DFT results

Ga4Al3N2As5 (space group #44) / PET-OMAD-S (machine-learned potential) / lowest optical phonon at the zone centre (negative if imaginary) 48.12 cm⁻¹
NaBaPbNbO6 (space group #216) / GGA-PBEsol / lowest optical phonon at the zone centre (negative if imaginary) -110.0 cm⁻¹
C10H4Cl4N2O2 (space group #15), at 1.5 GPa / MACE-MPA-0+D3(BJ) (machine-learned potential) / lowest optical phonon at the zone centre (negative if imaginary) 31.64 cm⁻¹
intermetallic CaIr2Pb7 (space group #139) / PET-OMat-S (machine-learned potential) / lowest optical phonon at the zone centre (negative if imaginary) 30.54 cm⁻¹
BaHfN2O8 (space group #164) / GGA-PBEsol / lowest optical phonon at the zone centre (negative if imaginary) -157.3 cm⁻¹ / onset of strong absorption (10 per μm) 4.428 eV / reflectance at 589 nm 10.41 % / refractive index at 589 nm 1.952 / extinction coefficient at 589 nm 0.000 / refractive index at 193 nm 2.368
barium bismuth oxide (Ba6Bi3O2) (space group #139) / MACE-MPA-0 (machine-learned potential) / lowest optical phonon at the zone centre (negative if imaginary) -50.08 cm⁻¹
barium titanium selenide (BaTiSe3) (space group #99) / MACE-MPA-0 (machine-learned potential) / lowest optical phonon at the zone centre (negative if imaginary) -42.72 cm⁻¹
Cu3PS4 (space group #215) / GGA-PBEsol / lowest optical phonon at the zone centre (negative if imaginary) 72.85 cm⁻¹
indium bismuth sulfide (In2BiS4) (space group #74) / PET-MAD-S 1.6 (machine-learned potential) (remark: doubtful: it relaxed to a cell whose proportions differ from the given one's by over 8%) / lowest optical phonon at the zone centre (negative if imaginary) 24.53 cm⁻¹
Sc4IrAg2Zn (space group R-3m) / PET-OMAD-S (machine-learned potential) / lowest optical phonon at the zone centre (negative if imaginary) 71.42 cm⁻¹
copper aluminum fluoride (CuAlF4) (space group #215), at 6 GPa / GGA-PBEsol / lowest optical phonon at the zone centre (negative if imaginary) 58.41 cm⁻¹ / birefringence (extraordinary less ordinary index) 0.000
barium zinc germanide (Ba3Zn2Ge2) (space group #71) / GGA-PBEsol / lowest optical phonon at the zone centre (negative if imaginary) 45.86 cm⁻¹
intermetallic Fe9Co2Pd (space group #123) / LDA / lowest optical phonon at the zone centre (negative if imaginary) 133.1 cm⁻¹
α-cristobalite SiO2 (space group P41212) / r²SCAN / lowest optical phonon at the zone centre (negative if imaginary) 48.87 cm⁻¹
C6H2F4O2 (space group #14), +2% biaxial strain in the (010) plane / PET-MAD-S 1.6+D3(BJ) (machine-learned potential) / lowest optical phonon at the zone centre (negative if imaginary) 40.48 cm⁻¹
iron indium nitride (Fe7InN2) (space group #225) / PET-OMat-S (machine-learned potential) / lowest optical phonon at the zone centre (negative if imaginary) 98.41 cm⁻¹